Computed values

[r²SCAN] an O vacancy with added S near the interface of amorphous SiO2 on amorphous InGaZnO4, 3.3 Å into the amorphous InGaZnO4 from interface 1 (remark: one site in one model; one charge is only metastable; the glass itself may hold the carrier; the passivant doesn't stay bonded at the defect; includes a wider rearrangement of the stack; an unsure charge correction; the same calculation in HSE06 missed its lab check): Fermi level above the amorphous InGaZnO4 VBM at which charge states +6 and 0 have equal formation energy = 1.54 eV